Calculated properties

| crystal | case | functional | remark | result |
|---|---|---|---|---|
| amorphous Al₂O₃ with an amorphous HfO₂ overlayer | O atom (bonded to 1 H at 1.01 Å, 1 Al at 1.88 Å and 2 Hf at 2.33 to 2.47 Å; bonded to the added H; 1.1 Å into the amorphous HfO2 from the interface) at interstitial H (charge +1; 0.7 Å into the amorphous HfO2 from the interface) in a stack | r²SCAN ΔSCF on HSE06 geometries | atoms' shifts narrowly missed their lab check; one small model of the interface; includes a wider rearrangement of the stack | change in the same atom's O 1s binding energy on introducing the defect 1.56 eV |
| reaction H₂O₂ + GeF₂(OH)(GeH₃) → H₂O + GeF₂(OH)(OGeH₃) in aqueous solution | undissociated species, c = 1 mol/L, pure H2O as implicit solvent only | ωB97M-V/C-PCM//B3LYP-D4 | checked against only a few measurements | ΔG of reaction (25 °C) -344.1 kJ/mol |
| Pt(111) (clean surface) | ordered monolayer of the phosphonic acid C11H25O3P (R-PO(OH)2 → RPO3H* + ½ H2, R = undecyl), molecular coverage 5 nm⁻², 1 per periodic cell | optB88-vdW on rev-vdW-DF2 geometries | this kind of calculation missed its lab check; such changes were mostly too negative; noisy by about 0.05 eV; includes a rearrangement of the surface | ΔΦ -2.23 eV |
| wurtzite CdSe (P63mc) with In on 1.39% of the Cd sites (2.4×10²⁰ cm⁻³) | periodic array of neutral dopants, at the undoped r2SCAN+rVV10 lattice, no spin-orbit coupling | LAK on r²SCAN geometries | not checked against measurements | Fermi level position with respect to the conduction band edge (EF − Ec) 0.720 eV |